Simulation summary

## HfTiP in P31m, #157, neutral titanium-site vacancy (VTi), 27-atom cell, from the pure elements
SCAN results
remark: doubtful: it includes the strain energy of another functional's geometry
E<sub>form</sub>: 1.56 eV

## NiAs-type PtSn, silicon on the platinum site (SiPt), 1 in 16
r²SCAN results
remark: doubtful
substitutional energy: 2.25 eV

## AuBiO<sub>2</sub> in P2<sub>1</sub>/m, #11, (010) surface, 10.9 Å film
r²SCAN results
electron affinity χ: 3.43 eV

## CuPt-ordered In<sub>0.5</sub>Ga<sub>0.5</sub>Sb in R3m, #160, (11-20) surface, 8.9 Å film
r²SCAN results
ionization potential (IP): 4.79 eV

## WSi<sub>5</sub>C<sub>6</sub> in Pmm2, #25, neutral carbon-site vacancy (VC) (site 2 of 4), 48-atom cell, from the pure elements
HSE results
remark: doubtful: it includes the strain energy of another functional's geometry
E<sub>form</sub>: 4.15 eV

## Ba5TaN4F2 in Amm2
SOGGA results
DOS near E<sub>F</sub> (about ±0.4 eV): 0.229 states/eV per atom

## Au<sub>7</sub>In<sub>6</sub>Sn<sub>2</sub> in R3, #146, antimony on the tin site (SbSn) (10-fold site), 1 in 4
HSE results
DOS near E<sub>F</sub> (about ±0.4 eV): 0.305 states/eV per atom

## FePdP in P4/nmm, #129, (100) surface, 5.4 Å film
r2SCAN+rVV10 results
net magnetization: 0.78 μB per atom

## ZrTiGe in I4/mmm
GGA-PBEsol results
lowest optical phonon frequency at Γ (imaginary shown as negative): 115.6 cm-1

## TaIrCu<sub>4</sub> in F-43m, #216
r²SCAN results
a-axis length: 6.712 Å

## ordered In<sub>0.25</sub>Al<sub>0.75</sub>P in P-4m2, #115, neutral indium-site vacancy (VIn), 64-atom cell, from the pure elements
TM results
remark: doubtful: it includes the strain energy of another functional's geometry
E<sub>form</sub>: 4.01 eV

## CeAgPb in P6<sub>3</sub>mc, #186, (10-10) surface, 8.4 Å film
DFT-LDA results
remark: doubtful: it includes the strain energy of another functional's geometry
E<sub>surf</sub>: 1.30 J/m2